DFT results

Calculations on the aqueous species MoO3(HPO4)²⁻ (tetrahedral, singlet, ligand bound by 1 phosphoryl O, protonated at phosphoryl O; ligand, in any protonation state: phosphate) with ωB97M-V/SMD//B3LYP-D4 with no outer waters yield a HOMO energy level (E_HOMO) of -9.988 eV, an ε_LUMO (orbital may be diffuse) of 0.868 eV, an implicit-solvent free energy of solvation of -819.3 kJ/mol and a dipole moment about the center of mass of 6.93 D.

With ωB97M-V/SMD//B3LYP-D4 with no outer waters, we obtain for the aqueous species Ce(C2O4)2(OH)(H2O)2²⁻ (distorted capped trigonal prismatic, doublet, ligand bound by 4 carboxyl O; ligand, in any protonation state: oxalate) a HOMO energy level (E_HOMO) of -8.107 eV, an ε_LUMO (orbital may be diffuse) of 0.628 eV, an implicit-solvent free energy of solvation of -865.7 kJ/mol and a dipole moment about the center of mass of 22.89 D.

Calculations on the monoanion [Ce(C6H4O2)2(H2O)4]⁻ in water solution (distorted dodecahedral, doublet, ligand bound by 4 phenolic O; ligand, in any protonation state: catecholate) with ωB97M-V/SMD//B3LYP-D4 with no outer waters yield a HOMO energy level (E_HOMO) of -7.055 eV, an ε_LUMO (orbital may be diffuse) of 0.542 eV, an implicit-solvent free energy of solvation of -318.6 kJ/mol and a dipole moment about the center of mass of 10.22 D.

With ωB97M-V/SMD//B3LYP-D4 with no outer waters, we obtain for the uncharged aqueous species [Al(C2H4NO2)3] (octahedral, singlet, ligand bound by 3 amine N and 3 carboxyl O; ligand, in any protonation state: glycinate) a HOMO energy level (E_HOMO) of -10.236 eV, an ε_LUMO (orbital may be diffuse) of 0.649 eV, an implicit-solvent free energy of solvation of -236.2 kJ/mol and a molecular dipole moment of 13.52 D.

With ωB97M-V/SMD//B3LYP-D4 with no outer waters, we obtain for aqueous-phase [Pb(C6H5O2)(H2O)2]+ (distorted seesaw, singlet, ligand bound by 1 phenolic O and 1 phenolic OH, protonated at coordinated phenolic O; ligand, in any protonation state: catecholate) a HOMO energy level (E_HOMO) of -7.925 eV, an ε_LUMO (orbital may be diffuse) of 0.533 eV, an implicit-solvent free energy of solvation of -354.5 kJ/mol and a dipole moment about the center of mass of 12.49 D.

Calculations on the monoanion [La(C3H2O4)2(H2O)7]⁻ in water solution (tricapped trigonal prismatic, singlet, ligand bound by 2 carboxyl O; ligand, in any protonation state: malonate) with ωB97M-V/SMD//B3LYP-D4 with no outer waters yield a HOMO energy level (E_HOMO) of -9.665 eV, an ε_LUMO (orbital may be diffuse) of 0.561 eV, an implicit-solvent free energy of solvation of -408.3 kJ/mol and a dipole moment about the center of mass of 4.56 D.

Calculations on the aqueous species TeF5(OH)²⁻ (distorted octahedral, singlet) with ωB97M-V/SMD//B3LYP-D4 with no outer waters yield a HOMO energy level (E_HOMO) of -9.067 eV, an ε_LUMO (orbital may be diffuse) of 0.814 eV, an implicit-solvent free energy of solvation of -824.5 kJ/mol and a dipole moment about the center of mass of 3.88 D.

Calculations on aqueous [Sc(C4H3O6)(H2O)4] (distorted capped trigonal prismatic, singlet, ligand bound by 1 alcohol O and 2 carboxyl O, protonated at alcohol O; ligand, in any protonation state: L-tartrate) with ωB97M-V/SMD//B3LYP-D4 with no outer waters yield a HOMO energy level (E_HOMO) of -9.285 eV, an ε_LUMO (orbital may be diffuse) of 0.492 eV, an implicit-solvent free energy of solvation of -358.7 kJ/mol and a molecular dipole moment of 29.69 D.

With ωB97M-V/SMD//B3LYP-D4 with no outer waters, we obtain for aqueous [Ni(NH2OH)(OH)(H2O)4]⁺ (octahedral, triplet, ligand bound by 1 amine N, protonated at O on N; ligand, in any protonation state: hydroxylamine) a HOMO energy level (E_HOMO) of -9.508 eV, an ε_LUMO (orbital may be diffuse) of 0.545 eV, an implicit-solvent free energy of solvation of -347.2 kJ/mol and a dipole moment about the center of mass of 8.05 D.

With ωB97M-V/SMD//B3LYP-D4 with no outer waters, we obtain for the monoanion [Au(C10H13N2O8)(OH)]⁻ in water solution (distorted square pyramidal, singlet, ligand bound by 2 amine N and 2 carboxyl O, protonated at carboxyl O; ligand, in any protonation state: ethylenediaminetetraacetate) a HOMO energy level (E_HOMO) of -8.951 eV, an ε_LUMO (orbital may be diffuse) of -1.024 eV, an implicit-solvent free energy of solvation of -348.8 kJ/mol and a dipole moment about the center of mass of 15.59 D.

Calculations on aqueous [VO(C6H4O2)(OH)2(H2O)]⁻ (distorted octahedral, singlet, ligand bound by 2 phenolic O; ligand, in any protonation state: catecholate) with ωB97M-V/SMD//B3LYP-D4 with no outer waters yield a HOMO energy level (E_HOMO) of -7.624 eV, an ε_LUMO (orbital may be diffuse) of -0.220 eV, an implicit-solvent free energy of solvation of -282.6 kJ/mol and a dipole moment about the center of mass of 10.84 D.

With ωB97M-V/SMD//B3LYP-D4 with no outer waters, we obtain for the uncharged aqueous species [Ce(C3H2O4)2(H2O)4] (square antiprismatic, singlet, ligand bound by 4 carboxyl O; ligand, in any protonation state: malonate) a HOMO energy level (E_HOMO) of -10.102 eV, an ε_LUMO (orbital may be diffuse) of -1.999 eV, an implicit-solvent free energy of solvation of -387.6 kJ/mol and a molecular dipole moment of 26.88 D.